{"formula": "Mg₂RuCl₆ (magnesium ruthenium chloride)", "sg": "No. 12", "xc": "r2SCAN meta-GGA", "volumetric mass density [g/cm³]": 2.98, "energy relative to competing phases [meV/atom]": 39, "E_coh per atom [eV/atom]": 3.58}
{"formula": "Zr₃N₄ (zirconium nitride)", "sg": "No. 62", "xc": "r2SCAN meta-GGA", "volumetric mass density [g/cm³]": 6.30, "E_coh per atom [eV/atom]": 6.98, "experiment": "Zr3N4 (cubic (c-Zr3N4), I-43d): density 7.15 g/cm³"}